First-principles data

## orthorhombic HfAu3 [Pmmn, #59], a < b setting
r²SCAN + Boltzmann transport results
remark: this method missed its lab check
electron mean free path λ along a at 295 K, from the ρλ product and the phonon-limited resistivity: 7.47 nm
b-axis electron mean free path at 295 K, ρλ/ρ_ph: 6.53 nm
electron mean free path in the c direction at 295 K, as the ρλ product over the electron-phonon resistivity: 6.45 nm
current-weighted electron MFP along a at 295 K: 7.92 nm
current-weighted electron mean free path along the b axis at 295 K: 7.31 nm
electron mean free path along [001], weighted by contribution to the current, at 295 K: 6.88 nm

## bare Ni(111), ordered monolayer of the phosphonic acid C18H39O3P (R-PO(OH)2 → RPO3* + H2, R = octadecyl)
BEEF-vdW on rev-vdW-DF2 geometries results
remark: this kind of calculation missed its lab check
optimal packing density among 3.21, 3.85 and 4.81 (lowest energy per molecule): 3.21 molecules/nm²

## gas-phase oxidative addition Cu(hfac) + N2H4 → Cu(hfac)(NH2)2, hfac: hexafluoroacetylacetonate
ωB97X-D3(BJ) results
Hirshfeld charge of Cu in the first reactant: 0.47 e
N-N bond length (reacting bond, second reactant): 1.42 angstrom
MBO of the reacting N–N bond in reactant 2: 1.08
net atomic charge of the reacting N in reactant 2 by Hirshfeld partitioning: -0.23 e

## gas-phase oxidative addition Rh(EtCp) + H2O → RhH(EtCp)(OH)
transition-state theory with Eckart tunneling on PBE0-D3(BJ)//ωB97X-D3(BJ) results
remark: the same calculation in ωB97M-V missed its lab check on rates; needs a change of spin, so may be far slower; another path, which needs no crossing of spins, may set the rate; may be far slower at low pressure
base-10 logarithm of the bimolecular rate constant in cm³ molecule⁻¹ s⁻¹ for the singlet path at 100 °C in the high-pressure limit: -17.4
base-10 logarithm of the bimolecular rate constant in cm³ molecule⁻¹ s⁻¹ for the singlet path at 200 °C in the high-pressure limit: -16.8
base-10 logarithm of the bimolecular rate constant in cm³ molecule⁻¹ s⁻¹ for the singlet path at 300 °C in the high-pressure limit: -16.3
base-10 logarithm of the bimolecular rate constant in cm³ molecule⁻¹ s⁻¹ for the singlet path at 400 °C in the high-pressure limit: -15.9